{"compound": "Ti8C5", "space_group": "#166", "system": "substitutional oxygen on the carbon site (OC) (site 2 of 3), 1-in-10 replacement", "method": "vdW-DF2", "remark": "doubtful: it includes the strain energy of another functional's geometry", "substitution energy [eV]": -4.24}
{"compound": "NbWMo2S8", "space_group": "#156", "system": "substitutional bismuth on the molybdenum site (BiMo) (site 2 of 2), 1-in-6 replacement", "method": "PBE+D3(BJ)", "substitution energy [eV]": 5.33}
{"compound": "LiTi3S6", "space_group": "#164", "system": "substitutional lead on the titanium site (PbTi) (site 2 of 2), 1-in-9 replacement", "method": "r²SCAN", "remark": "doubtful: it includes the strain energy of another functional's geometry", "substitution energy [eV]": 5.11}
{"compound": "InGa2As2Sb", "space_group": "#156", "system": "substitutional selenium on the antimony site (SeSb), 1-in-4 replacement", "method": "LDA", "substitution energy [eV]": -0.19}
{"compound": "MoSiC2", "space_group": "#156", "system": "substitutional nitrogen on the carbon site (NC) (next to 4 Mo), 1-in-16 replacement", "method": "revPBE", "remark": "doubtful: it includes the strain energy of another functional's geometry", "substitution energy [eV]": -1.44}
{"compound": "Zr3TaC4", "space_group": "Pm-3m", "system": "Hf substituting for Zr, 1 in 12", "method": "r²SCAN+SOC", "substitution energy [eV]": -0.17}
{"compound": "NbMoN2", "space_group": "Pmm2", "system": "Ta substituting for Nb, 1 in 8", "method": "PBE", "substitution energy [eV]": 0.03}
{"compound": "calcium nitride chloride", "space_group": "#164", "system": "substitutional sulfur on the nitrogen site (SN), 1-in-9 replacement", "method": "PBE", "substitution energy [eV]": -0.62}
{"compound": "TiNbAl6", "space_group": "#65", "system": "substitutional molybdenum on the niobium site (MoNb), 1-in-4 replacement", "method": "SevenNet-l3i5 (machine-learned potential)", "substitution energy [eV]": 0.19}
{"compound": "ordered W0.5Mo0.5S0.75Se1.25", "space_group": "#156", "system": "substitutional bismuth on the tungsten site (BiW) (next to 6 Se), 1-in-6 replacement", "method": "PET-OMat-S+D3(BJ) (machine-learned potential)", "substitution energy [eV]": 4.72}
{"compound": "ordered Sn0.25Ge0.75", "space_group": "#160", "system": "substitutional boron on the germanium site (BGe) (next to 1 Ge and 3 Sn), 1-in-21 replacement", "method": "SevenNet-l3i5 (machine-learned potential)", "substitution energy [eV]": 0.95}
{"compound": "hafnium(IV) carbide", "space_group": "#139", "system": "substitutional sulfur on the carbon site (SC), +0.5% biaxial strain in the (001) plane, 1/16 doping", "method": "LDA", "remark": "doubtful: it includes the strain energy of another functional's geometry", "substitution energy [eV]": -1.34}
{"compound": "sillimanite (Al2SiO5)", "space_group": "Pnma", "system": "Sn substituting for Al (4-fold site), 1 in 8", "method": "SevenNet-0 (machine-learned potential)", "substitution energy [eV]": 5.98}
{"compound": "Ge2Sc2Te5", "space_group": "#164", "system": "substitutional magnesium on the scandium site (MgSc), 1-in-8 replacement", "method": "SCAN", "remark": "doubtful: it includes the strain energy of another functional's geometry", "substitution energy [eV]": 1.91}
{"compound": "Cd3ZnSe4", "space_group": "P3m1", "system": "In substituting for Cd (site 1 of 3), 1 in 12", "method": "PET-OMat-S (machine-learned potential)", "substitution energy [eV]": 0.48}
{"compound": "TaNbN2", "space_group": "Imm2", "system": "Hf substituting for Ta, 1 in 9", "method": "PBEsol", "remark": "doubtful: it includes the strain energy of another functional's geometry", "substitution energy [eV]": -0.35}
{"compound": "Mg2AsH", "space_group": "#123", "system": "substitutional tellurium on the arsenic site (TeAs), 1-in-8 replacement", "method": "r²SCAN", "remark": "doubtful: it includes the strain energy of another functional's geometry", "substitution energy [eV]": 0.29}
{"compound": "KLaRu2O6", "space_group": "Amm2", "system": "Sb substituting for Ru, 1 in 6", "method": "SevenNet-0 (machine-learned potential)", "substitution energy [eV]": -1.38}
{"compound": "TaV4Mo", "space_group": "#216", "system": "substitutional iron on the vanadium site (Fe_V), 1-in-16 replacement", "method": "PBEsol", "substitution energy [eV]": -0.50}
{"compound": "Sn2SiGe3", "space_group": "#156", "system": "substitutional gallium on the tin site (GaSn) (site 2 of 2), 1-in-8 replacement", "method": "optB88-vdW", "remark": "doubtful: it includes the strain energy of another functional's geometry", "substitution energy [eV]": -0.16}
{"compound": "Janus SnSSe", "space_group": "#156", "system": "substitutional bromine on the sulfur site (BrS), 1-in-9 replacement", "method": "PBE+D3(BJ)", "substitution energy [eV]": -0.16}
{"compound": "ordered In0.6Al0.4As", "space_group": "#160", "system": "substitutional lead on the indium site (PbIn) (site 2 of 3), 1-in-12 replacement", "method": "r²SCAN+rVV10", "remark": "doubtful: it includes the strain energy of another functional's geometry", "substitution energy [eV]": 1.59}
{"compound": "HfSSe", "space_group": "#156", "system": "substitutional bismuth on the sulfur site (BiS), +1.5% biaxial strain in the (0001) plane, 1/9 doping", "method": "PBE+D3(BJ)", "substitution energy [eV]": 3.38}
{"compound": "NaSnP", "space_group": "#36", "system": "substitutional silicon on the phosphorus site (SiP), at a (10-10) biaxial strain of +1% (ordered structure's axes), site fraction 1/8", "method": "MACE-MPA-0 (machine-learned potential)", "substitution energy [eV]": 1.22}
{"compound": "SnGe2", "space_group": "#156", "system": "substitutional manganese on the tin site (MnSn) (site 2 of 2), 1-in-8 replacement", "method": "PBE", "remark": "doubtful: it includes the strain energy of another functional's geometry", "substitution energy [eV]": 1.38}
{"compound": "ordered PbS0.75Se0.25", "space_group": "#47", "system": "substitutional phosphorus on the selenium site (PSe), 1-in-4 replacement", "method": "PBEsol", "remark": "doubtful", "substitution energy [eV]": 1.60}
{"compound": "hexagonal trilithium phosphide", "system": "substitutional zinc on the lithium site (ZnLi) (9-fold site), +2% biaxial strain in the (0001) plane, 1/54 doping", "method": "WC", "remark": "doubtful: it includes the strain energy of another functional's geometry", "substitution energy [eV]": 0.98}
{"compound": "PbSnTe2", "space_group": "#123", "system": "substitutional bismuth on the tellurium site (BiTe) (next to 2 Pb and 4 Sn), 1-in-16 replacement", "method": "PBEsol", "substitution energy [eV]": 1.13}
{"compound": "ordered Si0.75Ge0.25C", "space_group": "#215", "system": "substitutional antimony on the germanium site (SbGe), 1-in-4 replacement", "method": "PET-OMat-S+D3(BJ) (machine-learned potential)", "substitution energy [eV]": 1.97}
{"compound": "GaAl5As6", "space_group": "Pmm2", "system": "C substituting for As (site 1 of 4), 1 in 12", "method": "PBE", "substitution energy [eV]": 2.26}
{"compound": "ordered PbS0.5Se0.5", "space_group": "#166", "system": "substitutional iodine on the selenium site (ISe), 1-in-7 replacement", "method": "PBE", "remark": "doubtful", "substitution energy [eV]": 0.14}
{"compound": "In2GaAlO6", "space_group": "P-6m2", "system": "Cd substituting for Ga, 1 in 4", "method": "PBEsol", "substitution energy [eV]": 4.31}